{"compound": "SrNi2Ge2", "space_group": "I4/mmm", "method": "r2SCAN, for the best-conducting or the mean polarisation", "lowest plasmon resonance energy (max-conductivity or avg. polarization) [eV]": 14.49}
{"compound": "SrCN2", "space_group": "I4/mcm, #140", "method": "r2SCAN", "clamped-ion dielectric permittivity ε(∞)": 3.59, "min ω_opt(Γ) [cm^-1]": 119, "highest zone-centre phonon wavenumber with the longitudinal-optical (LO) correction [cm^-1]": 2108, "mean infrared-active phonon frequency [cm^-1]": 183}
{"compound": "LiCo2Si", "space_group": "Fm-3m, #225", "method": "PBEsol", "magnetic moment [μ_B/atom]": 0.00}
{"compound": "LiAlF4", "space_group": "Cmc21", "method": "r2SCAN", "E_form [eV/atom]": -3.59}
{"compound": "RbNa3Mg4F12", "space_group": "Pmc2_1, #26", "method": "r2SCAN", "clamped-ion dielectric permittivity ε(∞)": 1.96, "wavenumber of the softest optical phonon [cm^-1]": 55, "highest zone-centre phonon wavenumber with the longitudinal-optical (LO) correction [cm^-1]": 620, "frequency of Na vibrating in phase with its periodic images [cm^-1]": 166}
{"compound": "ordered BiI2.5Cl0.5", "space_group": "Cm, #8", "method": "r2SCAN+rVV10, with polar phonons by Feynman's polaron", "Fröhlich polaron mass for electrons [m0]": 0.379}
{"compound": "Na2BaUOS4", "space_group": "Immm, #71", "method": "r2SCAN", "density ρ [g/cc]": 4.36, "cohesive energy [eV/atom]": 4.66}
{"compound": "Nb2CN", "space_group": "P6_3/mmc, #194", "method": "r2SCAN", "volume [A^3/atom]": 11.2}